DFT results

crystal	symmetry	case	theory	remark	result
SiSn	Pmma	-0.75% biaxial strain in the (001) plane	DFT-PBE	-	strain energy 0.966 meV per atom; average of the two in-plane principal stresses (tension taken as positive) -0.707 GPa
Sc3Al2N5	R-3m	-1% uniaxial strain along [0001]	PET-MAD-S 1.6 (machine-learned potential)	-	strain energy 1.538 meV per atom; uniaxial stress σ (positive in tension) -4.947 GPa
InGa3O6	Cm	+3.6% biaxial strain in the (100) plane	CHGNet 0.3.0 (machine-learned potential)	-	strain energy 11.61 meV per atom; average of the two in-plane principal stresses (tension taken as positive) 0.912 GPa
Ba3CdF8	Pm	-1.2% uniaxial strain along [100]	SevenNet-l3i5 (machine-learned potential)	-	strain energy 0.451 meV per atom; uniaxial stress σ (positive in tension) -0.695 GPa
indium monophosphide	-	+0.8% uniaxial strain along [001]	Vashishta (force field)	-	strain energy 0.310 meV per atom; uniaxial stress σ (positive in tension) 0.495 GPa
tantalum(V) oxide	Cmmm	+2.25% biaxial strain in the (001) plane	revPBE	-	strain energy 22.36 meV per atom; average of the two in-plane principal stresses (tension taken as positive) 10.52 GPa
Zn3HgSe4	Pm	-1.5% biaxial strain in the (010) plane	Stillinger-Weber (force field)	-	strain energy 3.646 meV per atom; average of the two in-plane principal stresses (tension taken as positive) -1.639 GPa
KCdSb	P4/nmm	+3% biaxial strain in the (001) plane, other dimensions held	DFT-PBEsol	doubtful	strain energy 9.561 meV per atom